First-principles data

Task: estimate the optPBE-vdW result for SnGe (P-6m2) (-3% uniaxial strain along [0001], other dimensions held).
Answer: DOS within ~0.2 eV of EF 0.061 states/eV per atom, strain energy 9.621 meV/atom and uniaxial normal stress (compression negative) -3.382 GPa

Q: What does MS-B86bl give for Ge6SiC (R3m) (-0.5% axial strain in the [0001] direction)?
A: The DOS within ~0.2 eV of EF is 0.060 states/eV per atom.

Task: estimate the r2SCAN-L result for Fe7Al2 (P-3m1) (biaxially strained by +1.2% in the (0001) plane).
Answer: DOS within ~0.2 eV of EF 0.612 states/eV per atom, DOS spin polarization near EF -24.50 %, maximum atom-resolved spin moment 2.446 μB, strain energy 2.679 meV/atom and direction-averaged in-plane stress σip (positive for tension) 4.387 GPa

Q: What does WC give for ZrNb2Si2 (P4/mbm)?
A: The DOS within ~0.2 eV of EF is 0.274 states/eV per atom.

Q: What does r2SCAN meta-GGA give for Hf2S (P6_3/mmc) (+2.4% strain along the [11-20] axis, no transverse cell relaxation)?
A: The DOS within ~0.2 eV of EF is 0.403 states/eV per atom and the uniaxial normal stress (compression negative) is 4.808 GPa.

Task: estimate the MS2 result for Pt5Cd (P4/mmm).
Answer: DOS within ~0.2 eV of EF 1.245 states/eV per atom

Q: What does r2SCAN meta-GGA give for ScGe2 (Cmcm) (+3.6% axial strain in the [001] direction)?
A: The DOS within ~0.2 eV of EF is 0.369 states/eV per atom, the strain energy is 11.29 meV/atom and the uniaxial normal stress (compression negative) is 5.468 GPa.

Task: estimate the r2SCAN meta-GGA result for TiSeTe (P6_3mc).
Answer: DOS within ~0.2 eV of EF 0.390 states/eV per atom

Q: What does PBEsol+D3 give for Cd2GaAl (C2/m)?
A: The DOS within ~0.2 eV of EF is 0.343 states/eV per atom and the Fermi-surface average of vF is 12.50 10⁵ m/s.

Task: estimate the HSE06 hybrid DFT result for TiPt3In2 (P4/mmm).
Answer: DOS within ~0.2 eV of EF 0.263 states/eV per atom

Task: estimate the r2SCAN meta-GGA result for PtCu2Al (I-4m2).
Answer: DOS within ~0.2 eV of EF 0.325 states/eV per atom, Fermi-surface average of vF 8.287 10⁵ m/s, Voigt–Reuss–Hill shear modulus 55.44 GPa, Hill Young's modulus EH 151.1 GPa, elastic stiffness coefficient c11 225.5 GPa and elastic stiffness coefficient c12 149.1 GPa

Q: What does HSE06+D3(BJ) give for Sc2Ge (P-3m1)?
A: The DOS within ~0.2 eV of EF is 0.630 states/eV per atom, the Fermi-surface average of vF is 2.394 10⁵ m/s, the elastic stiffness coefficient c11 is 87.10 GPa, the elastic stiffness coefficient c12 is 36.44 GPa, the elastic stiffness coefficient c13 is 30.67 GPa and the elastic stiffness coefficient c33 is 86.44 GPa.